1. PbNbO₃(211) surface (Imma, orthorhombic): r2SCAN (remark: perhaps lowered by a distortion) surface energy 0.63 J/m²
2. Cu₈Si(301) surface (I4/mmm, tetragonal): r2SCAN+rVV10 surface energy 1.74 J/m²
3. Cu₂GaAlTe₂S₂(110) surface (C2, monoclinic): r2SCAN surface energy 0.37 J/m²
4. Mn₃Fe(114) surface (Immm, orthorhombic): r2SCAN+rVV10 surface energy 2.51 J/m²
5. PaCF(001) surface (C2/m, monoclinic): r2SCAN+rVV10 surface energy 0.51 J/m²
6. CsIr₂P₂(001) surface (I4/mmm, tetragonal): r2SCAN surface energy 0.34 J/m²
7. Li₃Zn₃ScTi₅O₁₆(100) surface (P2₁, monoclinic): r2SCAN surface energy 1.04 J/m²
8. LaMg₂P₂(101̄3) surface (P3̄m1, trigonal): r2SCAN surface energy 0.83 J/m²
9. chalcopyrite silver aluminum ditelluride(102) surface: r2SCAN+rVV10 surface energy 0.48 J/m²
10. MnAu₅(121) surface (Pmmn, orthorhombic): r2SCAN surface energy 1.13 J/m²
11. SrY₄Mg₅(001) surface (P4/mmm, tetragonal): r2SCAN surface energy 0.67 J/m²
12. CaPb₃Se₄(210) surface (Pm3̄m, cubic): r2SCAN+rVV10 surface energy 0.53 J/m²